DFT results

Y2CrMoCSi2 [Cm], W substituting for Cr, 1 in 4; DFT-HSE06; substitutional energy -0.97 eV